First-principles data

[r2SCAN] indium(III) oxide (In2O3) in Pnma: hole mass (along a) = 1.5 m_e, hole mass (along b) = 3.9 m_e, hole mass (along c) = 5.0 m_e
[r2SCAN+rVV10] C11H17NO2 in P21: hole mass (along a) = 2.7 m_e, hole mass (along b) = 9.3 m_e, hole mass (normal to the ab plane) = 14 m_e
[r2SCAN+U+rVV10] K2InTiI6 in P1: hole mass (at 16° from [01−1]) = 1.2 m_e, hole mass (at 19° from the normal to the bc plane) = 2.5 m_e, hole mass (at 10° from [111]) = 4.1 m_e
[r2SCAN] BaSr3Si2 in Pmc21: hole mass (along a) = 0.13 m_e, hole mass (along c) = 1.3 m_e, hole mass (along b) = 1.9 m_e
[r2SCAN] Na4Pa3TaN8 in R-3m: hole mass (in the ab plane) = 0.60 m_e, hole mass (along c) = 4.6 m_e
[r2SCAN+rVV10] C9H13NO6 in P21: hole mass (along b) = 2.7 m_e
[r2SCAN] beta-strontium imide: hole mass (along b) = 0.55 m_e, hole mass (along a) = 1.1 m_e, hole mass (along c) = 3.2 m_e
[r2SCAN] AgNbTeO6 in P-31c: hole mass (in the ab plane) = 2.4 m_e, hole mass (along c) = 1.6 m_e
[r2SCAN+rVV10] C6H11Cl5OZr in P-1: hole mass (at 15° from b) = 5.9 m_e, hole mass (at 19° from a) = 7.6 m_e, hole mass (at 19° from the normal to the ab plane) = 17 m_e
[r2SCAN+rVV10] RbNa2In3Br6 in C2/m: hole mass (at 13° from [10−1]) = 2.3 m_e, hole mass (along b) = 2.9 m_e, hole mass (at 28° from [101]) = 5.4 m_e
[r2SCAN+rVV10] C15H12AuNO2 in P-1: hole mass (at 3° from b) = 6.1 m_e
[r2SCAN] Ta2Ni3Se8 in Pbam: hole mass (along c) = 1.6 m_e, hole mass (along a) = 1.8 m_e, hole mass (along b) = 4.4 m_e
[r2SCAN+U] LiCu2UCl8 in P-1: hole mass (at 19° from [11−1]) = 1.8 m_e, hole mass (at 4° from [1−11]) = 5.2 m_e
[r2SCAN] RbNp2F11 in Ibam: hole mass (along a) = 6.5 m_e
[r2SCAN+rVV10] C4H3NO3 in P21/c: hole mass (at 4° from a) = 2.0 m_e, hole mass (at 4° from the normal to the ab plane) = 4.7 m_e, hole mass (along b) = 8.3 m_e
[r2SCAN] LiSr2IO6 in C2/m: hole mass (along b) = 1.7 m_e, hole mass (at 3° from c) = 2.0 m_e, hole mass (at 3° from the normal to the bc plane) = 3.7 m_e
[r2SCAN+rVV10] C12H10N2S6 in P-1: hole mass (at 2° from a) = 3.1 m_e, hole mass (at 12° from the normal to the ac plane) = 5.0 m_e, hole mass (at 2° from the normal to the ab plane) = 21 m_e
[r2SCAN+rVV10] BiIn2AlSe6 in C2/c: hole mass (at 7° from the normal to the bc plane) = 1.2 m_e, hole mass (at 7° from c) = 1.4 m_e, hole mass (along b) = 3.0 m_e
[r2SCAN] Ba2CePuO6 in P21/c: hole mass (at 6° from the normal to the ab plane) = 6.0 m_e, hole mass (along b) = 29 m_e, hole mass (at 6° from a) = 31 m_e
[r2SCAN] RbCuGaF6 in C2: hole mass (along a) = 14 m_e
[r2SCAN] CdRhTeO6 in P-31c: hole mass (in the ab plane) = 2.8 m_e, hole mass (along c) = 8.6 m_e
[r2SCAN] Rb2KSnF8 in P2/m: hole mass (at 6° from a) = 9.8 m_e
[r2SCAN] ZnMn3Cr8S16 in R3m: hole mass (in the ab plane) = 0.90 m_e, hole mass (along c) = 1.3 m_e
[r2SCAN+rVV10] RbK2Au3Sb2 in R-3m: hole mass (in the ab plane) = 0.68 m_e, hole mass (along c) = 0.26 m_e
[r2SCAN+U] BaFeF6 in I4/mmm: hole mass (in the ab plane) = 1.0 m_e
[r2SCAN+U] Sr5Cr3O12Cl in P63: hole mass (in the ab plane) = 38 m_e
[r2SCAN+rVV10] BiGaSe3 in Ama2: hole mass (along a) = 0.59 m_e, hole mass (along b) = 1.6 m_e, hole mass (along c) = 4.0 m_e
[r2SCAN+rVV10] Na2AcScTe4 in P2/m: hole mass (at 4° from a) = 0.33 m_e, hole mass (along b) = 0.74 m_e, hole mass (at 4° from the normal to the ab plane) = 2.2 m_e
[r2SCAN+rVV10] CsRbSnSe3 in C2/m: hole mass (along b) = 0.59 m_e, hole mass (at 2° from the normal to the ab plane) = 8.6 m_e, hole mass (at 2° from a) = 15 m_e
[r2SCAN+U] Sr3Nb2VO9 in P-3m1: hole mass (in the ab plane) = 1.3 m_e, hole mass (along c) = 24 m_e
[r2SCAN+rVV10] lithium metaarsenite (LiAsO2) in P21/c: hole mass (along b) = 1.1 m_e, hole mass (at 16° from [101]) = 5.7 m_e, hole mass (at 8° from [10−1]) = 17 m_e
[r2SCAN+rVV10] CsNaCdSe2 in I-4m2: hole mass (in the ab plane) = 3.4 m_e, hole mass (along c) = 0.46 m_e